{"formula": "bond scission of adsorbed CH3C(O)CHC(CH2)O that gives CH2C(O)CHC(CH2)O* and H* on ruthenium (10-11)", "xc": "optB88-vdW//rev-vdW-DF2", "remark": "not checked against measurements", "reaction energy relative to isolated adsorbed species, without coadsorbate interactions [eV]": -0.42}
{"formula": "bare Mo(110) slab", "case": "reaction triazole → C2H3N3* (with its ring open; triazole = 1,2,4-triazole), 1.12 nm² surface unit cell", "xc": "optB88-vdW//r²SCAN+rVV10", "remark": "not checked against measurements", "reaction energy from the separated reactants to the adsorbed products, with the surface annealed [eV]": -4.04}